Simulation summary

DFT-LDA predicts that WReS$_{3}$Te in P3m1, No. 156 (on the lattice of VReS3Te) has a density of states within about 0.2 eV of the Fermi level of 0.468 states/eV per atom and a largest spin moment on one atom of 0.000 μB.
DFT-LDA predicts that L10 MnGa in P4/mmm, No. 123 has a density of states within about 0.2 eV of the Fermi level of 0.443 states/eV per atom, a mean Fermi velocity of 5.371 10⁵ m/s, a spin polarisation near the Fermi level of -25.84 % and a largest spin moment on one atom of 2.569 μB.
MS2 predicts that CuZr in Cmcm (+1.5% biaxial strain in the (100) plane) has a density of states within about 0.2 eV of the Fermi level of 0.954 states/eV per atom and a mean Fermi velocity of 2.422 10⁵ m/s.
DFT (r2SCAN) predicts that Ta2TiN3 in P-6m2 (at 4 GPa) (remark: doubtful: the average over energy may be far from the value at the Fermi level itself, and can even change the other way) has a density of states within about 0.2 eV of the Fermi level of 0.429 states/eV per atom.
r2SCAN+D3(BJ) gives Cu2AuIn in F-43m (at 8 GPa) a density of states within about 0.2 eV of the Fermi level of 0.241 states/eV per atom and a mean Fermi velocity of 13.74 10⁵ m/s.
DFT (r2SCAN) gives a sheet of HfNbS$_{4}$ a density of states within about 0.2 eV of the Fermi level of 0.368 states/eV per atom.
DFT (PBE) gives a sheet of V2MoReS8 (+1.5% uniaxial strain in its plane, at right angles to a shortest lattice vector) a density of states within about 0.2 eV of the Fermi level of 0.362 states/eV per atom, an energy relative to the unstrained cell of 1.913 meV/atom and a uniaxial stress, positive in tension of 1.601 N/m.
DFT (PBE) gives Ca$_{3}$Hg$_{2}$ in P4/mbm, No. 127 (-0.75% biaxial strain in the (110) plane) (remark: doubtful) a density of states within about 0.2 eV of the Fermi level of 0.817 states/eV per atom.